Simulation summary

LDA predicts that CdHg3Te4 [Pm-3m] (remark: doubtful: the cell and its end members may not have kept one structure) has an energy of mixing from CdTe and HgTe in the Fm-3m structure of 0.512 meV/atom.